Relaxed structures from a DFT study of the reaction O-H* + MgCp2 → O-Mg(C5H5)* + CpH (first ligand exchange) on hydroxylated bixbyite In2O3(111), with 3.4 bridging OH per nm²

They can include metastable forms and reference structures, such as a clean host or a free molecule. Learned potentials proposed many of the starting structures, and made any amorphous part.

A slab (C10H22In48MgO78), relaxed in r2SCAN+rVV10 with the first 49 atoms held:
159
Lattice="14.3236 0 0 -7.1618 12.4046 0 0 0 27.5" pbc="T T F"
H 4.276 0.312 6.001
H 11.913 3.546 6
H 5.291 8.563 6
H 0.086 6.326 6.257
H -1.729 9.163 6.256
H 1.632 9.319 6.257
O 4.125 0.157 6.938
O 12.12 3.493 6.937
O 5.232 8.755 6.94
O -0.043 6.332 7.211
O 1.694 9.202 7.21
O -1.659 9.272 7.21
O 3.449 5.996 7.621
O -3.697 6.417 7.621
O 0.241 12.394 7.621
O 8.838 3.029 7.812
O 5.363 3.233 7.812
O 7.277 6.14 7.812
O 10.528 0.131 7.859
O 2.008 3.218 7.858
O 8.942 9.053 7.859
In -1.904 5.331 8.169
In 3.492 8.091 8.17
In -1.595 11.385 8.169
In 3.666 1.933 8.328
In 7.031 1.986 8.265
In 10.812 2.209 8.328
In 9.084 5.096 8.264
In 5.364 5.319 8.264
In 7 8.26 8.328
In -0.003 8.269 8.389
In 1.7 5.216 8.525
In -3.497 8.32 8.525
In 1.79 11.269 8.525
In 0.347 2.245 8.673
In -5.394 10.978 8.673
In 5.04 11.583 8.672
O 1.87 0.644 8.817
O 12.826 1.298 8.816
O 6.782 10.46 8.818
O -0.257 4.351 9.133
O 3.517 10.007 9.134
O -3.268 10.448 9.133
O 5.279 0.783 9.196
O 11.002 4.181 9.196
O 5.197 7.437 9.195
O -1.653 7.294 9.305
O 1.667 7.327 9.305
O -0.021 10.185 9.306
O 7.28 2.256 10.344
O 5.421 4.935 10.344
O 8.71 5.207 10.327
O 10.538 1.845 10.513
O 3.48 2.355 10.546
O 7.458 8.217 10.513
O 1.945 4.875 10.715
O -3.905 8.281 10.683
O 1.956 11.636 10.688
O 0.29 2.026 10.845
O -5.554 11.14 10.839
O 5.257 11.641 10.834
In 2.059 0.868 11.151
In 5.404 1.295 11.22
In 12.524 1.346 11.159
In 10.493 4.051 11.205
In 5.59 7.074 11.189
In 6.885 10.184 11.154
In -0.015 4.143 11.309
In -3.575 10.335 11.308
In 3.576 10.331 11.314
In 7.136 4.137 11.385
In 1.781 6.927 11.438
In 8.752 1.197 11.454
In 3.803 4.206 11.547
In 8.912 6.987 11.458
In -2.06 7.401 11.452
In 0.267 10.485 11.453
O -0.276 6.276 11.776
O 1.889 9.006 11.793
O -1.6 9.529 11.767
O -1.94 3.393 11.946
O 5.192 9.026 11.946
O -3.265 12.385 11.96
O 6.871 0.048 12.119
O 10.847 5.934 12.128
O 3.769 6.425 12.096
O 5.529 3.064 12.44
O 8.874 3.327 12.364
O 7.009 6.045 12.366
O 12.618 0.929 13.264
O 1.671 0.995 13.281
O 7.192 10.487 13.269
O 9.146 0.829 13.442
O 0.256 3.983 13.48
O 9.039 7.504 13.46
O -3.862 10.176 13.469
O 3.601 10.663 13.471
O 3.285 4.144 13.649
O -1.855 7.626 13.798
O 0.362 10.198 13.795
In -0.358 6.052 13.941
O 1.533 6.941 13.914
In 2.111 9.11 13.973
In -1.768 9.689 13.954
In -1.704 3.04 14.123
In 5.389 9.463 14.112
In -3.693 12.303 14.125
In 3.644 6.181 14.222
In 7.145 12.401 14.179
In 7.34 -0.001 14.307
In -3.663 6.349 14.334
In 1.797 2.86 14.415
In 8.976 2.947 14.434
In 7.335 6.337 14.436
In 10.844 0.171 14.458
In 8.765 9.323 14.477
In 5.252 3.197 14.557
O 7.074 2.105 14.82
O -2.002 5.057 14.772
O 5.507 5.321 14.83
O 3.811 8.198 14.782
O -1.782 11.618 14.769
O 8.967 5.049 14.875
O 10.88 2.262 15.033
O 6.93 8.332 15.033
O 3.657 1.791 15.145
O -0.082 1.897 15.3
O -5.471 11.431 15.314
O 5.462 11.438 15.349
O -4.096 8.127 15.685
O 1.928 11.875 15.67
H -0.105 1.77 16.277
O 2.112 3.753 16.334
H 5.678 11.456 16.292
H -5.547 11.605 16.282
H 6.465 3.727 16.641
H -4.163 8.029 16.639
H 1.879 11.992 16.623
H 1.315 3.906 16.849
Mg 3.349 2.359 17.067
H 6.243 1.14 17.325
C 5.698 3.305 17.274
C 5.689 1.961 17.756
H 12.783 0.198 17.997
H 4.672 5.136 18.024
H 7.477 10.638 17.966
C 13.857 0.323 18.067
C 4.854 4.076 18.121
C -6.654 11.7 18.069
C 0.181 1.545 18.293
C -5.4 12.288 18.309
C 1.571 1.287 18.432
H -0.309 2.496 18.465
H -4.467 11.759 18.457
C 4.843 1.91 18.871
H 2.233 1.946 18.984
C 4.33 3.225 19.099
H 4.622 1.034 19.465
H 3.664 3.513 19.901

A slab (C10H22In48MgO78), relaxed in r2SCAN+rVV10 with the first 49 atoms held:
159
Lattice="14.3236 0 0 -7.1618 12.4046 0 0 0 27.5" pbc="T T F"
H 4.276 0.312 6.001
H 11.913 3.546 6
H 5.291 8.563 6
H 0.086 6.326 6.257
H -1.729 9.163 6.256
H 1.632 9.319 6.257
O 4.125 0.157 6.938
O 12.12 3.493 6.937
O 5.232 8.755 6.94
O -0.043 6.332 7.211
O 1.694 9.202 7.21
O -1.659 9.272 7.21
O 3.449 5.996 7.621
O -3.697 6.417 7.621
O 0.241 12.394 7.621
O 8.838 3.029 7.812
O 5.363 3.233 7.812
O 7.277 6.14 7.812
O 10.528 0.131 7.859
O 2.008 3.218 7.858
O 8.942 9.053 7.859
In -1.904 5.331 8.169
In 3.492 8.091 8.17
In -1.595 11.385 8.169
In 3.666 1.933 8.328
In 7.031 1.986 8.265
In 10.812 2.209 8.328
In 9.084 5.096 8.264
In 5.364 5.319 8.264
In 7 8.26 8.328
In -0.003 8.269 8.389
In 1.7 5.216 8.525
In -3.497 8.32 8.525
In 1.79 11.269 8.525
In 0.347 2.245 8.673
In -5.394 10.978 8.673
In 5.04 11.583 8.672
O 1.87 0.644 8.817
O 12.826 1.298 8.816
O 6.782 10.46 8.818
O -0.257 4.351 9.133
O 3.517 10.007 9.134
O -3.268 10.448 9.133
O 5.279 0.783 9.196
O 11.002 4.181 9.196
O 5.197 7.437 9.195
O -1.653 7.294 9.305
O 1.667 7.327 9.305
O -0.021 10.185 9.306
O 7.279 2.257 10.345
O 5.42 4.934 10.345
O 8.712 5.203 10.326
O 10.539 1.845 10.517
O 7.46 8.219 10.512
O 3.478 2.356 10.553
O 1.946 4.874 10.716
O -3.903 8.28 10.683
O 1.952 11.637 10.689
O -5.555 11.143 10.843
O 5.254 11.642 10.835
O 0.291 2.022 10.851
In 6.883 10.185 11.149
In 2.056 0.868 11.159
In 5.403 1.302 11.221
In 12.524 1.341 11.16
In 10.492 4.05 11.203
In 5.593 7.072 11.185
In -0.008 4.139 11.312
In -3.575 10.335 11.306
In 3.57 10.33 11.311
In 7.137 4.138 11.385
In 1.78 6.929 11.435
In 8.749 1.197 11.455
In 8.915 6.985 11.453
In -2.059 7.398 11.451
In 0.261 10.489 11.454
In 3.804 4.209 11.552
O -0.273 6.269 11.78
O 1.884 9.007 11.797
O -1.602 9.528 11.769
O -1.936 3.389 11.943
O 5.188 9.025 11.937
O -3.272 12.392 11.96
O 6.864 0.051 12.123
O 10.852 5.929 12.128
O 3.768 6.434 12.088
O 5.533 3.071 12.447
O 8.875 3.325 12.366
O 7.02 6.05 12.357
O 12.623 0.922 13.276
O 1.66 0.992 13.319
O 7.178 10.492 13.265
O 9.141 0.827 13.442
O 0.259 3.966 13.496
O 9.048 7.5 13.456
O -3.862 10.183 13.464
O 3.603 10.665 13.467
O 3.278 4.164 13.65
O -1.851 7.621 13.794
O 0.357 10.202 13.797
In -0.354 6.049 13.942
O 1.532 6.944 13.924
In 2.104 9.116 13.977
In -1.773 9.683 13.957
In -1.716 3.046 14.108
In 5.385 9.455 14.095
In -3.684 12.307 14.116
In 3.65 6.197 14.211
In 7.135 12.386 14.193
In 7.333 0 14.314
In -3.658 6.348 14.337
In 1.822 2.865 14.427
In 8.977 2.947 14.436
In 7.345 6.34 14.429
In 10.835 0.168 14.454
In 8.769 9.312 14.472
In 5.278 3.216 14.571
O 7.086 2.099 14.838
O -1.997 5.055 14.777
O 5.513 5.344 14.795
O 3.805 8.209 14.787
O -1.787 11.61 14.775
O 8.973 5.048 14.873
O 10.882 2.257 15.036
O 6.927 8.332 15.018
O 3.702 1.804 15.119
O -0.129 1.893 15.34
O -5.519 11.375 15.323
O 5.453 11.437 15.384
O -4.084 8.131 15.674
O 1.933 11.86 15.669
H -0.222 1.884 16.299
H 5.557 11.32 16.336
H -5.392 11.485 16.288
O 2.124 3.627 16.381
H 6.556 3.828 16.62
H -4.112 8.081 16.635
H 1.879 11.982 16.622
H 1.613 1 16.849
H 1.416 4.016 16.898
H -3.339 11.765 16.983
Mg 3.508 2.347 17.097
C 5.741 3.497 17.249
H 4.614 5.388 17.595
C 2.115 0.641 17.74
H 6.354 1.398 17.738
C -3.995 12.071 17.791
C 4.822 4.373 17.898
C 5.743 2.258 17.971
C 4.837 2.38 19.031
C 4.26 3.684 18.977
C 1.625 0.808 19.062
C -3.854 11.68 19.131
H 0.806 1.45 19.357
H -3.105 10.996 19.506
H 4.572 1.604 19.735
H 3.512 4.065 19.66
C -4.795 12.377 19.906
H -4.914 12.299 20.977

A slab (C10H22In48MgO78), relaxed in r2SCAN+rVV10 with the first 49 atoms held:
159
Lattice="14.3236 0 0 -7.1618 12.4046 0 0 0 27.5" pbc="T T F"
H 4.276 0.312 6.001
H 11.913 3.546 6
H 5.291 8.563 6
H 0.086 6.326 6.257
H -1.729 9.163 6.256
H 1.632 9.319 6.257
O 4.125 0.157 6.938
O 12.12 3.493 6.937
O 5.232 8.755 6.94
O -0.043 6.332 7.211
O 1.694 9.202 7.21
O -1.659 9.272 7.21
O 3.449 5.996 7.621
O -3.697 6.417 7.621
O 0.241 12.394 7.621
O 8.838 3.029 7.812
O 5.363 3.233 7.812
O 7.277 6.14 7.812
O 10.528 0.131 7.859
O 2.008 3.218 7.858
O 8.942 9.053 7.859
In -1.904 5.331 8.169
In 3.492 8.091 8.17
In -1.595 11.385 8.169
In 3.666 1.933 8.328
In 7.031 1.986 8.265
In 10.812 2.209 8.328
In 9.084 5.096 8.264
In 5.364 5.319 8.264
In 7 8.26 8.328
In -0.003 8.269 8.389
In 1.7 5.216 8.525
In -3.497 8.32 8.525
In 1.79 11.269 8.525
In 0.347 2.245 8.673
In -5.394 10.978 8.673
In 5.04 11.583 8.672
O 1.87 0.644 8.817
O 12.826 1.298 8.816
O 6.782 10.46 8.818
O -0.257 4.351 9.133
O 3.517 10.007 9.134
O -3.268 10.448 9.133
O 5.279 0.783 9.196
O 11.002 4.181 9.196
O 5.197 7.437 9.195
O -1.653 7.294 9.305
O 1.667 7.327 9.305
O -0.021 10.185 9.306
O 7.334 2.225 10.33
O 5.472 4.944 10.312
O 8.719 5.19 10.327
O 10.549 1.824 10.545
O 3.474 2.343 10.518
O 7.448 8.22 10.531
O 1.95 4.889 10.673
O -3.908 8.277 10.687
O 1.943 11.644 10.724
O 0.308 2.024 10.835
O -5.552 11.131 10.855
O 5.237 11.643 10.856
In 12.562 1.356 11.118
In 2.064 0.862 11.16
In 5.399 1.307 11.191
In 10.504 4.03 11.201
In 5.585 7.072 11.2
In 6.881 10.193 11.176
In 0.014 4.146 11.293
In -3.556 10.32 11.334
In 3.544 10.307 11.345
In 7.171 4.118 11.354
In 3.824 4.235 11.429
In -2.065 7.392 11.449
In 8.762 1.184 11.522
In 1.795 6.943 11.454
In 8.905 6.977 11.456
In 0.251 10.489 11.492
O -0.3 6.239 11.731
O -1.601 9.54 11.826
O -1.92 3.386 11.929
O 1.871 9.037 11.852
O 5.189 9.045 11.952
O -3.252 12.381 11.956
O 10.811 5.906 12.11
O 3.79 6.426 12.089
O 6.857 0.105 12.153
O 5.586 3.067 12.336
O 8.902 3.265 12.379
O 7.013 6.016 12.369
O 12.747 0.966 13.248
O 1.656 0.973 13.3
O 7.171 10.485 13.324
O 3.33 4.101 13.434
O 0.29 3.943 13.463
O 9.019 7.485 13.461
O -3.849 10.179 13.508
O 9.12 0.767 13.614
O 3.589 10.666 13.563
O 1.512 6.919 13.692
O -1.907 7.563 13.681
O 0.326 10.326 13.783
In -0.338 6.032 13.909
In -1.635 3.084 14.086
In 1.977 9.054 14.114
In 5.345 9.387 14.113
In -1.735 9.595 14.1
In -3.71 12.318 14.097
In -7.12 12.397 14.23
In 7.201 0.076 14.287
In 11.014 0.236 14.261
In 3.515 6.073 14.285
In 10.661 6.335 14.296
In 1.916 2.948 14.444
In 5.218 3.241 14.401
In 7.295 6.299 14.442
In 8.992 2.981 14.459
In 8.764 9.291 14.465
O 3.775 8.133 14.749
O 7.041 2.264 14.811
O -1.978 5.06 14.771
O 3.709 1.848 14.944
O 8.983 5.061 14.888
O 5.473 5.286 14.873
O 10.941 2.262 14.97
O 6.921 8.308 15.042
O -1.897 11.57 14.959
O 0.062 1.951 15.393
O -5.492 11.39 15.409
O 5.469 11.555 15.405
O 2.198 4.791 15.67
O -4.048 8.134 15.671
H -1.193 7.447 16.036
H 1.484 7.394 16.046
H -0.063 1.974 16.348
C -0.543 8.256 16.343
C 0.887 8.253 16.323
O 7.531 0.07 16.394
H -5.363 11.502 16.358
H 5.493 11.522 16.367
H 7.543 1.027 16.531
H 2.308 4.79 16.625
H -4.143 7.99 16.617
Mg -1.417 11.777 16.925
H 2.962 0.785 16.963
C -0.949 9.265 17.244
C 1.329 9.284 17.186
H 2.362 9.512 17.411
H -1.969 9.399 17.585
C 3.694 0.443 17.68
H 5.016 2.229 17.798
C 0.209 9.897 17.754
C 4.791 1.222 18.118
H -4.113 10.777 18.24
C -3.41 11.596 18.338
H 0.244 10.693 18.484
C 5.516 0.457 19.062
C -2.285 11.61 19.197
H 6.405 0.774 19.587
H -1.97 10.803 19.843

A slab (C10H22In48MgO78), relaxed in r2SCAN+rVV10 with the first 49 atoms held:
159
Lattice="14.3236 0 0 -7.1618 12.4046 0 0 0 27.5" pbc="T T F"
H 4.276 0.312 6.001
H 11.913 3.546 6
H 5.291 8.563 6
H 0.086 6.326 6.257
H -1.729 9.163 6.256
H 1.632 9.319 6.257
O 4.125 0.157 6.938
O 12.12 3.493 6.937
O 5.232 8.755 6.94
O -0.043 6.332 7.211
O 1.694 9.202 7.21
O -1.659 9.272 7.21
O 3.449 5.996 7.622
O -3.696 6.416 7.621
O 0.241 12.394 7.621
O 8.838 3.029 7.812
O 5.363 3.233 7.812
O 7.277 6.14 7.812
O 10.528 0.13 7.859
O 2.008 3.218 7.858
O 8.942 9.052 7.859
In -1.904 5.331 8.169
In 3.492 8.091 8.17
In -1.595 11.385 8.169
In 3.666 1.933 8.328
In 7.031 1.986 8.265
In 10.812 2.209 8.328
In 9.084 5.096 8.264
In 5.364 5.319 8.264
In 7 8.26 8.328
In -0.003 8.269 8.389
In 1.7 5.216 8.525
In -3.497 8.32 8.525
In 1.79 11.269 8.525
In 0.347 2.245 8.673
In -5.394 10.978 8.673
In 5.04 11.583 8.672
O 1.87 0.644 8.817
O 12.826 1.298 8.816
O 6.782 10.46 8.818
O -0.257 4.351 9.133
O 3.517 10.007 9.134
O -3.268 10.448 9.133
O 5.279 0.783 9.196
O 11.002 4.181 9.196
O 5.198 7.437 9.195
O -1.653 7.294 9.305
O 1.667 7.327 9.305
O -0.021 10.185 9.306
O 7.324 2.241 10.334
O 5.453 4.942 10.328
O 8.725 5.191 10.339
O 10.543 1.833 10.543
O 3.475 2.357 10.522
O 7.453 8.205 10.522
O 1.943 4.888 10.687
O -3.904 8.275 10.691
O 1.956 11.65 10.707
O 0.296 2.025 10.84
O -5.553 11.141 10.837
O 5.26 11.643 10.844
In 2.055 0.873 11.161
In 5.387 1.318 11.185
In 12.543 1.347 11.153
In 10.499 4.037 11.21
In 5.571 7.071 11.208
In 6.892 10.178 11.163
In 0.001 4.144 11.307
In -3.579 10.335 11.31
In 3.573 10.328 11.318
In 7.164 4.122 11.371
In 8.766 1.187 11.518
In 3.816 4.234 11.467
In 1.785 6.93 11.458
In 8.908 6.979 11.467
In -2.059 7.388 11.457
In 0.266 10.483 11.451
O -0.293 6.251 11.77
O 1.876 9.027 11.783
O -1.603 9.534 11.777
O -1.929 3.391 11.932
O -3.265 12.393 11.95
O 5.196 9.039 11.953
O 6.85 0.073 12.073
O 10.841 5.919 12.134
O 3.769 6.431 12.128
O 5.592 3.05 12.385
O 8.89 3.265 12.395
O 7.002 6.021 12.378
O 1.642 0.99 13.298
O 12.666 0.952 13.279
O 7.232 10.462 13.274
O 0.271 3.951 13.478
O 3.315 4.091 13.47
O 9.034 7.47 13.469
O -3.879 10.193 13.475
O 3.575 10.66 13.483
O 9.062 0.749 13.611
O 1.494 6.989 13.781
O -1.845 7.62 13.794
O 0.356 10.294 13.793
In -0.335 6.028 13.956
In 2.09 9.105 13.968
In -1.785 9.678 13.96
In -1.681 3.061 14.095
In 5.378 9.424 14.121
In -3.724 12.344 14.109
In 7.136 0.081 14.195
In -7.15 12.387 14.19
In 3.498 6.08 14.331
In 10.66 6.338 14.334
In 10.924 0.167 14.442
In 1.88 2.943 14.473
In 8.952 2.942 14.481
In 5.193 3.2 14.455
In 7.286 6.287 14.454
In 8.758 9.289 14.458
O -1.997 5.058 14.771
O 3.789 8.162 14.782
O -1.844 11.611 14.789
O 7.008 2.133 14.884
O 8.953 5.035 14.887
O 5.46 5.255 14.897
O 3.66 1.844 15.032
O 10.895 2.276 14.984
O 6.925 8.293 15.036
O 5.549 11.405 15.27
O 0.017 1.943 15.384
O -5.473 11.407 15.39
O 2.16 4.804 15.689
O -4.08 8.132 15.671
H 0.609 8.383 15.671
H -0.147 1.924 16.334
H 5.54 11.325 16.251
H -5.437 11.521 16.346
O 2.801 11.919 16.279
H 2.26 4.794 16.645
H -4.095 8.058 16.63
C 0.862 8.848 16.616
H -0.432 10.68 16.652
H 10.215 0.21 16.903
C 0.21 9.984 17.176
Mg 2.623 10.349 17.439
H 2.134 7.27 17.548
H 6.417 9.743 17.567
C 1.556 8.176 17.663
H 13.78 0.009 17.911
C 5.709 10.388 18.073
C 5.808 11.782 18.259
C 0.522 10.019 18.546
C 4.53 9.947 18.715
C 1.343 8.896 18.847
H 4.278 8.912 18.907
C 4.697 12.216 19.003
H 11.661 0.827 19.318
H 0.188 10.767 19.251
C 3.908 11.093 19.31
H 1.759 8.662 19.816
H 3.069 11.077 19.994

A slab (C5H16In48MgO78), relaxed in r2SCAN+rVV10 with the first 49 atoms held:
148
Lattice="14.3236 0 0 -7.1618 12.4046 0 0 0 27.5" pbc="T T F"
H 4.276 0.312 6.001
H 11.913 3.546 6
H 5.291 8.563 6
H 0.086 6.326 6.257
H -1.729 9.163 6.256
H 1.632 9.319 6.257
O 4.125 0.157 6.938
O 12.12 3.493 6.937
O 5.232 8.755 6.94
O -0.043 6.332 7.211
O 1.694 9.202 7.21
O -1.659 9.272 7.21
O 3.449 5.996 7.621
O -3.697 6.417 7.621
O 0.241 12.394 7.621
O 8.838 3.029 7.812
O 5.363 3.233 7.812
O 7.277 6.14 7.812
O 10.528 0.131 7.859
O 2.008 3.218 7.858
O 8.942 9.053 7.859
In -1.904 5.331 8.169
In 3.492 8.091 8.17
In -1.595 11.385 8.169
In 3.666 1.933 8.328
In 7.031 1.986 8.265
In 10.812 2.209 8.328
In 9.084 5.096 8.264
In 5.364 5.319 8.264
In 7 8.26 8.328
In -0.003 8.269 8.389
In 1.7 5.216 8.525
In -3.497 8.32 8.525
In 1.79 11.269 8.525
In 0.347 2.245 8.673
In -5.394 10.978 8.673
In 5.04 11.583 8.672
O 1.87 0.644 8.817
O 12.826 1.298 8.816
O 6.782 10.46 8.818
O -0.257 4.351 9.133
O 3.517 10.007 9.134
O -3.268 10.448 9.133
O 5.279 0.783 9.196
O 11.002 4.181 9.196
O 5.197 7.437 9.195
O -1.653 7.294 9.305
O 1.667 7.327 9.305
O -0.021 10.185 9.306
O 7.323 2.226 10.34
O 5.446 4.94 10.329
O 8.722 5.184 10.339
O 10.542 1.831 10.55
O 3.47 2.35 10.527
O 7.453 8.202 10.52
O 1.942 4.891 10.686
O -3.901 8.276 10.693
O 1.952 11.653 10.705
O 0.3 2.032 10.838
O -5.55 11.14 10.832
O 5.264 11.647 10.842
In 2.045 0.869 11.177
In 5.383 1.31 11.187
In 12.55 1.352 11.151
In 10.496 4.032 11.209
In 5.567 7.076 11.212
In 6.895 10.178 11.162
In 0.002 4.15 11.305
In -3.58 10.335 11.314
In 3.576 10.333 11.311
In 7.158 4.116 11.367
In 0.265 10.48 11.438
In 8.769 1.182 11.535
In 3.811 4.23 11.467
In 1.782 6.933 11.454
In 8.906 6.976 11.463
In -2.061 7.387 11.46
O -0.289 6.261 11.774
O 1.857 9.034 11.776
O -1.593 9.538 11.788
O -1.925 3.402 11.922
O 5.195 9.044 11.953
O -3.271 12.392 11.958
O 6.85 0.053 12.083
O 10.839 5.915 12.13
O 3.76 6.437 12.131
O 5.593 3.04 12.389
O 8.884 3.256 12.394
O 6.996 6.014 12.373
O 1.611 0.964 13.318
O 12.682 0.978 13.27
O 7.259 10.451 13.261
O 3.551 10.678 13.45
O 0.272 3.964 13.475
O 3.308 4.09 13.466
O 9.033 7.462 13.464
O -3.877 10.18 13.474
O 9.052 0.74 13.649
O 1.489 7.007 13.806
O -1.861 7.62 13.793
In 2.105 9.111 13.948
O 0.36 10.266 13.904
In -0.337 6.041 13.958
In -1.787 9.677 13.968
In -1.675 3.074 14.086
In 5.388 9.473 14.125
In -3.749 12.335 14.117
In 7.112 0.079 14.198
In 7.131 12.351 14.244
In 3.492 6.086 14.333
In 10.653 6.333 14.33
In 10.961 0.181 14.425
In 7.275 6.287 14.448
In 1.87 2.933 14.466
In 8.944 2.947 14.48
In 5.181 3.198 14.456
In 8.752 9.28 14.452
O -1.993 5.067 14.779
O 3.789 8.18 14.778
O -1.861 11.613 14.786
O 6.999 2.132 14.898
O 8.943 5.036 14.889
O 5.45 5.254 14.895
O 3.65 1.841 15.03
O 10.893 2.301 14.956
O 6.918 8.284 15.027
O 5.534 11.382 15.292
O 0.013 1.957 15.396
O -5.465 11.386 15.401
O 2.162 4.801 15.685
O -4.089 8.122 15.685
H -0.121 1.973 16.35
H -5.445 11.487 16.359
O 3.091 11.881 16.358
H 2.288 4.798 16.638
H -4.192 7.998 16.633
H 9.659 0.041 16.855
Mg 4.748 11.105 17.041
H 7.326 9.57 17.583
H 5.059 8.192 17.748
C 6.447 9.888 18.125
C 5.24 9.154 18.205
C 6.274 11.102 18.832
C 4.322 9.908 18.981
H 7.023 11.868 18.984
H 3.313 9.614 19.234
C 4.957 11.113 19.367
H 4.53 11.888 19.986

A slab (C5H16In48MgO78), relaxed in r2SCAN+rVV10 with the first 49 atoms held:
148
Lattice="14.3236 0 0 -7.1618 12.4046 0 0 0 27.5" pbc="T T F"
H 4.276 0.312 6.001
H 11.913 3.546 6
H 5.291 8.563 6
H 0.086 6.326 6.257
H -1.729 9.163 6.256
H 1.632 9.319 6.257
O 4.125 0.157 6.938
O 12.12 3.493 6.937
O 5.232 8.755 6.94
O -0.043 6.332 7.211
O 1.694 9.202 7.21
O -1.659 9.272 7.21
O 3.449 5.996 7.621
O -3.697 6.417 7.621
O 0.241 12.394 7.621
O 8.838 3.029 7.812
O 5.363 3.233 7.812
O 7.277 6.14 7.812
O 10.528 0.131 7.859
O 2.008 3.218 7.858
O 8.942 9.053 7.859
In -1.904 5.331 8.169
In 3.492 8.091 8.17
In -1.595 11.385 8.169
In 3.666 1.933 8.328
In 7.031 1.986 8.265
In 10.812 2.209 8.328
In 9.084 5.096 8.264
In 5.364 5.319 8.264
In 7 8.26 8.328
In -0.003 8.269 8.389
In 1.7 5.216 8.525
In -3.497 8.32 8.525
In 1.79 11.269 8.525
In 0.347 2.245 8.673
In -5.394 10.978 8.673
In 5.04 11.583 8.672
O 1.87 0.644 8.817
O 12.826 1.298 8.816
O 6.782 10.46 8.818
O -0.257 4.351 9.133
O 3.517 10.007 9.134
O -3.268 10.448 9.133
O 5.279 0.783 9.196
O 11.002 4.181 9.196
O 5.197 7.437 9.195
O -1.653 7.294 9.305
O 1.667 7.327 9.305
O -0.021 10.185 9.306
O 7.318 2.231 10.342
O 5.43 4.942 10.338
O 8.722 5.169 10.342
O 3.458 2.356 10.537
O 7.468 8.189 10.511
O 10.544 1.825 10.554
O 1.946 4.917 10.702
O -3.898 8.269 10.692
O 1.928 11.66 10.687
O 0.297 2.038 10.843
O -5.545 11.142 10.825
O 5.271 11.646 10.827
In 6.905 10.181 11.12
In 2.031 0.87 11.198
In 5.366 1.319 11.187
In 12.551 1.338 11.17
In 10.499 4.016 11.212
In 5.578 7.047 11.201
In 0.001 4.156 11.319
In -3.584 10.334 11.31
In 3.555 10.32 11.258
In 7.158 4.104 11.375
In 0.25 10.48 11.449
In 8.766 1.175 11.54
In 3.799 4.236 11.493
In 1.793 6.965 11.481
In 8.918 6.964 11.458
In -2.051 7.382 11.464
O -0.265 6.27 11.809
O 1.843 9.046 11.808
O -1.614 9.531 11.783
O -1.925 3.384 11.945
O 5.206 9.026 11.868
O -3.284 12.395 11.967
O 6.834 0.069 12.072
O 10.854 5.903 12.123
O 3.768 6.476 12.191
O 5.574 3.052 12.395
O 8.89 3.238 12.408
O 7.003 6 12.373
O 7.267 10.461 13.23
O 1.569 0.939 13.343
O 12.659 0.943 13.296
O 3.584 10.686 13.308
O 0.267 3.963 13.493
O 3.291 4.122 13.494
O 9.048 7.437 13.462
O -3.899 10.176 13.473
O 9.032 0.717 13.67
O -1.852 7.608 13.81
O 0.293 10.297 13.841
O 1.515 7.09 13.894
In -0.305 6.046 13.992
In 2.103 9.265 14.036
In 5.436 9.461 13.959
In -1.815 9.673 13.966
In -1.693 3.033 14.114
In -3.786 12.333 14.122
In 7.063 0.089 14.188
In 10.666 6.31 14.328
In 7.066 12.31 14.305
In 10.926 0.077 14.45
In 3.475 6.147 14.382
In 7.288 6.265 14.445
In 8.752 9.258 14.447
In 1.856 2.93 14.473
In 8.947 2.903 14.496
In 5.154 3.224 14.463
O -1.988 5.041 14.777
O -1.903 11.612 14.798
O 6.97 2.142 14.887
O 8.95 5.003 14.885
O 5.426 5.293 14.909
O 3.822 8.366 14.935
O 3.63 1.848 15.026
O 10.882 2.197 15.014
O 6.907 8.271 14.965
O 5.392 11.244 15.31
O -0.019 1.93 15.413
O -5.522 11.355 15.415
O 2.145 4.823 15.697
O -4.095 8.103 15.683
O 2.618 10.941 15.804
H -0.18 1.954 16.363
H -5.491 11.438 16.375
Mg 4.224 9.945 16.523
H 1.997 11.179 16.499
H -4.182 7.993 16.634
H 2.21 4.846 16.657
H 5.201 7.324 17.667
H 6.797 9.44 18.024
C 4.895 8.287 18.052
C 5.737 9.41 18.233
H 2.71 8.023 18.408
C 3.582 8.662 18.425
C 4.945 10.48 18.722
C 3.615 10.015 18.844
H 5.296 11.471 18.969
H 2.776 10.587 19.214
